| Crystal | Space group | Functional | Remark | me* [m_0] |
|---|---|---|---|---|
| Mg2CdZnSe4 | P-4m2 | r2SCAN meta-GGA | - | 0.17 |
| trigonal Cd₂I₆Mn | P-31m | r2SCAN+rVV10 | - | 0.65 |
| orthorhombic AlGa₂In₃P₆ | C222 | mBEEF | - | 0.14 |
| trigonal BeS₃TeZn₃ | P3m1 | HSE06 hybrid DFT | - | 0.22 |
| trigonal AuCdLaSb₂ | P3m1 | r2SCAN meta-GGA | doubtful: the gap is so narrow that the bands may be inverted | 0.04 |
| triclinic AgCuGePbS₃Se | P1 | TASK | - | 0.50 |
| monoclinic Mg₂PSb₃Si₂ | C2 | r2SCAN+rVV10 | - | 0.30 |
| orthorhombic InO₇SbY₂ | Ama2 | DFT-LDA | - | 0.36 |
| monoclinic CaNb₂O₆ | C2/m | MGGAC | - | 1.26 |
| tetragonal O₆Sc₂Sr₃ | I4/mmm | DFT-LDA | - | 1.31 |
| monoclinic O₂S₃Sb₂Sr₂ | C2/m | PBEsol+D3 | - | 0.36 |
| trigonal La₃LuS₆ | P3m1 | HSE06 hybrid DFT | - | 0.59 |
| tetragonal HfO₈SiZr₂ | P-42m | HSE06 hybrid DFT | - | 2.18 |
| triclinic Ge₂PbSi₈Sn | P1 | r2SCAN meta-GGA | - | 0.23 |
| KNa2TlBr3Cl | Pm | TASK | - | 0.87 |
| tetragonal CsRbSe | P4/nmm | r2SCAN meta-GGA | - | 0.29 |
| rhombohedral Ag₂Cl₆NaSc | R3 | r2SCAN meta-GGA | doubtful | 3.00 |
| AuAgF6 | R-3 | GGA-PBEsol | doubtful: two programs disagree under PBEsol | 1.06 |
| rhombohedral MgS₄SeZn₄ | R3m | DFT-LDA | - | 0.16 |
| BaAlGaO4 | Cc | HSE06 hybrid DFT | - | 0.42 |
| orthorhombic BrClI₂MgNa₂ | Immm | r2SCAN meta-GGA | - | 0.47 |
| tetragonal Br₂FrNa₂ORb | I4mm | r2SCAN meta-GGA | - | 0.34 |
| orthorhombic CaCd₂MgO₄ | Cmmm | HSE06 hybrid DFT | - | 0.23 |
| triclinic AlF₆RbSn | P1 | AM05 | - | 1.13 |